Simulation summary

Calculations on CuFeRhS4 in P4122, No. 91 with r²SCAN shifted to the HSE06 gap yield a n(E ⊥ c) at 589 nm of 3.80 and a refractive index at 589 nm for light polarized along c of 3.66. With r²SCAN, we obtain for NaLiThF6 in P42nm, No. 102 an atomic volume of 15 Å3/atom. Calculations on CaPtAg in Imma, No. 74 with r²SCAN yield a wavelength of the dip in reflectivity of 530 nm and a reflectivity at the dip wavelength of 47 %. With r²SCAN, we obtain for Li2LaPuO2Se2 in P4mm an electron effective mass in the ab plane of 4.5 m₀. Calculations on Na3LaPu2S6 in C2/m with r²SCAN yield a magnetization of 0.40 T. With r²SCAN+rVV10, we obtain for Li2MgZrTe4 in P2/m an energy offset between the first and second valence bands of 0.00 eV. Calculations on ZrTa2Ru in Immm, No. 71 with r²SCAN yield a Zr 4d PDOS per atom integrated over occupied states of 3.0, a mean energy of the filled zirconium 4d states measured from the Fermi level of -2.48 eV, a Ta 5d PDOS per atom integrated over occupied states of 4.0, a mean energy of the filled tantalum 5d states measured from the Fermi level of -2.11 eV, a Ru 4d PDOS per atom integrated over occupied states of 7.3 and a mean energy of the filled ruthenium 4d states measured from the Fermi level of -2.89 eV. Calculations on Fr2Cu2TiS4 in P42/mcm, No. 132 with r²SCAN+rVV10 yield an avg. Bader vol. (Fr) of 36.6 Å3, an avg. Bader vol. (Cu) of 14.2 Å3, an avg. Bader vol. (Ti) of 9.7 Å3 and an avg. Bader vol. (S) of 28.3 Å3.